First-principles data

cubic perovskite BaMoO3 (Pm-3m) by DFT-r2SCAN => volumetric mass density 7.01 g/cm3, decomposition energy ΔEd (compound minus competing phases) -24 meV/atom, atomisation energy per atom 5.88 eV atom⁻¹, electronic density of states at the Fermi level N(EF) 0.31 per eV per atom; vs lab value: density = 7.079 g/cm³ (perovskite type, X-ray cell volume)
Ca4TlPb3 (P4/mmm) by r2SCAN, for the best-conducting or the mean polarisation (remark: above a zero of ε1 at 2.90 eV that is too damped to count) => lowest plasmon energy ħω_p (highest-conductivity or averaged polarization) 11.54 eV
(NO)(PF6) (Cm), (010) slab by r2SCAN+rVV10 => surface energy γ 0.21 J/m2
In2AlP3 (P3m1) by r2SCANh => net magnetic moment μ 0.00 μB per atom
Ga2TeSe (P63mc) by r2SCAN+D4 => average volume per atom 27.5 A^3/atom
Ag6Cd3Sb4Se9S3 (R3) by DFT-HSE06 => calculated lowest direct bandgap 1.59 eV, calculated band gap with SOC 1.22 eV
La3Rh9SiB5 (P-62m) by DFT-r2SCAN => average volume per atom 14.2 A^3/atom
YTa7O19 (Pm) by DFT-HSE06 => calculated bandgap 3.88 eV
Lu2TiS5 (C2/m) by rev-vdW-DF2 => enthalpy of formation -1.77 eV atom⁻¹
Al6TeO12 (P-31c), temperature: 300 by DFT-r2SCAN => κL along c at 300 K (r2SCAN-BTE) 19.39 W/m·K
Ho13Cr5Sb6O42 (P-1) by r2SCAN+U => B0 188 GPa
cubic SrCuO3 by DFT-r2SCAN => volumetric mass density 5.88 g/cm3, decomposition energy ΔEd (compound minus competing phases) 129 meV/atom, atomisation energy per atom 4.37 eV atom⁻¹, electronic density of states at the Fermi level N(EF) 0.51 per eV per atom